Compound  Space group  Theory  Theoretical band gap [eV]
lanthanum bismuth niobium oxide LaBiNb2O8  C2, No. 5  HSE  4.2